Calculated properties

Na2WTe4O12 (C2/c) was studied in r²SCAN (remark: without LO-TO splitting), where its highest zone-center phonon frequency equals 919 cm⁻¹.
Within r²SCAN, Ba2Bi2O5 (P4/mmm) (remark: has imaginary modes; without LO-TO splitting) is found to have a highest zone-center phonon frequency of 597 cm⁻¹.
ScHBrCl (P63mc) was studied in r2SCAN+rVV10 (remark: without LO-TO splitting), where its highest zone-center phonon frequency equals 1160 cm⁻¹.
Within r²SCAN, InTaS2 (P-6m2) (remark: without LO-TO splitting) is found to have a highest zone-center phonon frequency of 396 cm⁻¹.
SrNbVO6 (P3) was studied in r²SCAN (remark: without LO-TO splitting), where its highest zone-center phonon frequency equals 814 cm⁻¹.
Within r²SCAN, InGeF5 (Immm) (remark: has imaginary modes; without LO-TO splitting) is found to have a highest zone-center phonon frequency of 594 cm⁻¹.
SnGeSi2 (I-42d) was studied in r²SCAN (remark: without LO-TO splitting), where its highest zone-center phonon frequency equals 394 cm⁻¹.
Ba3TlBr (P21/m) was studied in r2SCAN+rVV10 (remark: without LO-TO splitting), where its highest zone-center phonon frequency equals 104 cm⁻¹.
Ni2CoTeO6 (R3) was studied in r2SCAN+U (remark: without LO-TO splitting), where its highest zone-center phonon frequency equals 674 cm⁻¹.
Within r2SCAN+rVV10, SrBi5O9 (P1) (remark: without LO-TO splitting) is found to have a highest zone-center phonon frequency of 655 cm⁻¹.
Within r²SCAN, Er2O2(CN2) (P-3m1) (remark: without LO-TO splitting) is found to have a highest zone-center phonon frequency of 2141 cm⁻¹.
Pd2Si (Pnma) was studied in r²SCAN (remark: without LO-TO splitting), where its highest zone-center phonon frequency equals 418 cm⁻¹.
Within r²SCAN, SrAl4O7 (Pmn21) (remark: without LO-TO splitting) is found to have a highest zone-center phonon frequency of 966 cm⁻¹.
NbAu2 (P6/mmm) was studied in r²SCAN (remark: without LO-TO splitting), where its highest zone-center phonon frequency equals 171 cm⁻¹.
Within r2SCAN+rVV10, KErTe2 (R-3m) (remark: without LO-TO splitting) is found to have a highest zone-center phonon frequency of 151 cm⁻¹.
Ca2MgPt2 (Immm) was studied in r²SCAN (remark: without LO-TO splitting), where its highest zone-center phonon frequency equals 306 cm⁻¹.
Within r²SCAN, scheelite-type potassium pertechnetate (I41/a) (remark: without LO-TO splitting) is found to have a highest zone-center phonon frequency of 950 cm⁻¹.
Cu4HfTe4 (I-42m) was studied in r2SCAN+rVV10 (remark: without LO-TO splitting), where its highest zone-center phonon frequency equals 218 cm⁻¹.
Within r²SCAN, Sr2O(CN2) (R-3m) (remark: without LO-TO splitting) is found to have a highest zone-center phonon frequency of 2135 cm⁻¹.
CsH2F3 (P212121) was studied in r²SCAN (remark: without LO-TO splitting), where its highest zone-center phonon frequency equals 2723 cm⁻¹.
Within r2SCAN+rVV10, NaPb2LaS4 (I4/mmm) (remark: without LO-TO splitting) is found to have a highest zone-center phonon frequency of 219 cm⁻¹.
Pt5Al3 (Pbam) was studied in r²SCAN (remark: without LO-TO splitting), where its highest zone-center phonon frequency equals 360 cm⁻¹.
CaTiSi2O7 (C2) was studied in r²SCAN (remark: without LO-TO splitting), where its highest zone-center phonon frequency equals 996 cm⁻¹.
Within r²SCAN, Cs3Mo2O7Br (P63/mmc) (remark: without LO-TO splitting) is found to have a highest zone-center phonon frequency of 962 cm⁻¹.